When the reaction PH3(g) → PH2* + H* (dissociative adsorption; PH2 goes to the Ga atom and H to the Sb atom) at two bonded surface atoms (bare Ga and bare Sb) on clean GaSb (110) (surface cell area 1.58 nm²) is calculated with transition-state theory on RPBE//r²SCAN+rVV10 (remark: r2SCAN+rVV10 missed its lab check on barriers), the log10 of the rate of crossing the barrier in s⁻¹ (from the gas at 1 Torr, per free site, 400 °C) is -5.7, the log10 of the rate of crossing the barrier in s⁻¹ (from the gas at 1 Torr, per free site, 550 °C) is -4.1 and the log10 of the rate of crossing the barrier in s⁻¹ (from the gas at 1 Torr, per free site, 700 °C) is -2.9.
When a S–vacancy defect pair (S_N–V_Al) in wurtzite AlN (P6_3mc) (total magnetic moment 3 μB for q = +1 and 2 μB for q = 0) is calculated with DD-r²SCAN (remark: the spin is unsure), the mass-weighted displacement ΔQ between the charge states (+1/0) is 1.18 amu^½ Å and the largest displacement of an atom between the charge states (+1/0) is 0.11 Å.
We ran r²SCAN on r²SCAN+rVV10 geometries on a surface O atom (bonded to H and 3 La; 0.4 Å above the adsorbate-free surface's top heavy atom) beside reacted acetylacetone (enol) (split into C5H7O2 (on La) and H (on O)) on bare (0001)-oriented slab of hexagonal La2O3 (surface coverage 0.83 nm⁻²) (remark: other products may be lower) and found that its Bader charge of O (ground state) is -1.39 e.
When diffusion of interstitial B in HfC (Fm-3m) is calculated with PBEsol on rescaled r²SCAN geometries (remark: not checked against measurements), the migration barrier for diffusion in three dimensions (without zero-point energy) is 0.81 eV and the migration barrier for diffusion in three dimensions (with zero-point energy from r2SCAN) is 0.81 eV.
When the band of the C-N stretch of N bonded to C and Mo (mixed with the symmetric Mo-N stretch of N bonded to C and Mo; the highest in wavenumber of 3 such; one mode per cell) at the reacting site after the step Si-H* + Mo(NtBu)2(NMe2)2 → Si-Mo(NtBu)2(NMe2)* + HNMe2 on Si(100)-(2×1), with one H on each dimer atom (1.2 nm² cell) is calculated with r²SCAN+rVV10 (remark: not checked against measurements; the product may have lower forms), the infrared intensity (per cell, field normal to the surface) is 23 km/mol.
When a missing Si atom close to the Si4O5N2/Si(001) heterointerface (d = 3.4 Å into Si from interface 1, 4 bonded Si neighbours) is calculated with HSE06 (remark: one site in one model; a nearby site is lower; a lower state of another sort isn't counted; not converged with the cell's size; this method missed its lab check), the transition level above valence band of Si (-1/-2) is 1.13 eV, the transition level below conduction band of Si (-1/-2) is 0.00 eV, the transition level above valence band of amorphous Si4O5N2 (-1/-2) is 3.63 eV and the transition level below conduction band of amorphous Si4O5N2 (-1/-2) is 2.37 eV.
We ran harmonic transition-state theory on optB88-vdW//rev-vdW-DF2 on the reaction MoO2Br2* → MoOBr2* + O* on Si-terminated tetragonal MoSi2(112) precovered with 8.1 Cl per nm² (1.24 nm² cell) (remark: the same calculation in rev-vdW-DF2 missed its lab check on clean surfaces' barriers; the layer has a lower arrangement that the search missed; the surface itself rearranges; the layer rearranges into a higher form than its reference, and a lower one may exist; may include a further rebuilding of the surface; any barrier to entering the layer is left out; may be too fast, as any rise to the separated fragments isn't counted) and found that its log10 of the reaction probability per collision from the gas (300 °C, if the layer doesn't block it) is -1.0.
We ran optB88-vdW//rev-vdW-DF2 on the NiSi(010) surface step CH3C(CH2)NH2(ad) → CH2C(CH2)NH2(ad) + H(ad) (Ni/Si-terminated, cell edges b < a < c) (remark: the same calculation in rev-vdW-DF2 missed its lab check; a much lower path may exist) and found that its activation barrier from the adsorbed reactant is 1.52 eV and its energy of the transition state relative to the gas-phase reactant is -0.85 eV.
When C atoms randomly occupying interstitial sites in CoSi2 (Fm-3m) (5.8 per 100 host sites, initial site from a DFT search, static lattice, directionally averaged) is calculated with r²SCAN + Kubo-Greenwood on PBEsol geometries (remark: not checked against measurements; the interstitials may not be on their most stable site; another site could change it twofold or more), the residual resistivity is 57.8 μΩ cm and the residual resistivity per defect concentration is 10 μΩ cm per % of sites.
When the C_i–P_Ru defect pair in Ru (P6_3/mmc) (96-site cell, 1.71 Å separation, no common host neighbours, C with 3 Ru neighbours) is calculated with r2SCAN, the change in the relaxation volume on pairing is 0.7 Å³, the largest displacement of a host atom is 0.09 Å, the Bader charge of C is -1.16 e, the shortest C-Ru distance is 1.97 Å, the Bader charge of P is 0.64 e and the shortest P-Ru distance is 2.26 Å.
When an O atom (bonded to 2 In and 1 Zn at 1.92 to 2.07 Å) in amorphous In-Ga-Zn oxide (In:Ga:Zn = 2:1:2) (defect-free, quenched sample 7) is calculated with LAK on r²SCAN geometries (remark: such values missed their lab check; a learned potential made the glass), the quadrupole coupling C_Q of ¹⁷O is 5.07 MHz.
When a shorted capacitor of wurtzite ZnO (0001) between N-ended MoN(0001) electrodes (8 cation planes thick, NiAs-type MoN strained to fit the film, abrupt single-domain model) is calculated with r²SCAN+rVV10 (remark: not checked against measurements), the mean out-of-plane polar cation-anion offset in the bulk is 0.63 Å.